Computed values

Crystal; Space group; System; Theory; Remark; Result
FeSe (iron selenide); -; ultrathin sheet; WC; -; theoretical band-gap energy 0.0 eV
tetragonal CaPbB4C4; I422, tetragonal; -; SevenNet-0 (machine-learned potential); -; incompressibility 102 GPa
tetragonal BaSrTi2O6 (BST50); I4mm, tetragonal; -; LDA; doubtful: it includes the strain energy of another functional's geometry; ΔEf -3.5 eV atom⁻¹
monoclinic Ge4S2TeSe; Pm, monoclinic; neutral Ge_Se, 32-atom cell, from the pure elements; LDA; doubtful: it includes the strain energy of another functional's geometry; E_form 2.1 eV
D03-ordered triiron aluminide; -; -; PBE; -; average volume per atom 12 Å³ per atom
cubic Li2O (lithium oxide); Fm-3m, cubic; (111) face, 10.7 Å film; HSE06@PBE; -; theoretical lowest direct band-gap energy E_dir 4.315 eV
orthorhombic PtPdSi2; Pmn21, orthorhombic; -; r²SCAN; -; DOS near EF (about ±0.4 eV) 0.248 states/eV per atom
NiIrSi2; Pmn21; -; MACE-MPA-0 (machine-learned potential); -; ΔEf -0.6 eV atom⁻¹